When chalcopyrite TlAgS$_{2}$ is calculated with BEEF-vdW, the shear modulus (VRH average) is 11.83 GPa, the VRH Young's modulus is 32.40 GPa, the second-order elastic constant C$_{11}$ is 49.63 GPa, the second-order elastic constant C$_{12}$ is 37.07 GPa, the second-order elastic constant C$_{13}$ is 37.09 GPa and the second-order elastic constant C$_{33}$ is 50.08 GPa.
When the (101) tetragonal Ir$_{5}$TiSc$_{4}$ surface (P4/mmm, #123) (12.2 Å thick film) is calculated with SCAN+rVV10, the E$_{vac}$ − E$_{F}$ is 3.68 eV.
We ran r²SCAN on the (010) orthorhombic GeS$_{2}$ surface (Fdd2, #43) (20.7 Å thick film) and found that its electron affinity χ is 4.49 eV.
We ran r²SCAN+SOC on the (11$\bar{2}$0) trigonal W$_{2}$C surface (P$\bar{3}$1m, #162) (10.4 Å thick film) (remark: doubtful: it includes the strain energy of another functional's geometry) and found that its surface energy per unit area is 3.39 J/m².
We ran rev-vdW-DF2 on the (010) surface of CaLaNiCu (Amm2) (7.9 Å film) and found that its E$_{vac}$ − E$_{F}$ is 3.28 eV.
We ran PBEsol+D3(BJ) on a free-standing 2D crystal of monoclinic ordered GaTe$_{0.5}$Se$_{0.5}$ (C2/m, #12) (3 layers thick) and found that its electron affinity χ is 3.99 eV.
We ran MACE-MPA-0 (machine-learned potential) on SrCaPtAl (R3m) and found that its second-order elastic constant C$_{44}$ is 10.78 GPa, its Hill-averaged Poisson ratio is 0.312, its longitudinal acoustic velocity (polycrystalline average) is 3.033 km/s, its transverse sound velocity v$_{t}$ of the polycrystalline aggregate is 1.586 km/s and its Θ$_{D}$ (elastic) is 167.5 K.
We ran optPBE-vdW on the (11$\bar{2}$0) hexagonal Pd$_{2}$La$_{2}$SiAs surface (P$\bar{6}$m2, #187) (8.6 Å thick film) (remark: doubtful: it includes the strain energy of another functional's geometry) and found that its surface energy per unit area is 1.28 J/m².
We ran GGA-PBEsol on the (100) monoclinic Fe$_{5}$O$_{8}$ surface (C2/m, #12) (9.5 Å thick film) and found that its average DOS within approximately ±0.2 eV of the Fermi level is 0.651 states/eV per atom, its spin polarization around the Fermi energy is -57.87 % and its max. atomic spin moment m$_{s}$ is 3.590 μ_B.
We ran GAM on a (110)-oriented surface of AsBr6Fr2Na (Fm-3m) (15.6 Å thick film) and found that its computed E$_{gap}$ is 2.54 eV.
When tetragonal ZrBi$_{2}$AgLiO$_{4}$Se$_{2}$ (I$\bar{4}$m2, #119) is calculated with r²SCAN, the mixing energy relative to Li$_{2}$Bi$_{2}$ZrO$_{4}$Se$_{2}$ and Ag$_{2}$Bi$_{2}$ZrO$_{4}$Se$_{2}$ in the I4/mmm structure is 4.482 meV/atom.
We ran GGA-PBEsol on Mg substituting for Tl in GdTlSe2 (R-3m) (1 in 7) (remark: doubtful) and found that its total spin magnetic moment of the cell is 48.25 μ_B and its max. atomic spin moment m$_{s}$ is 6.883 μ_B.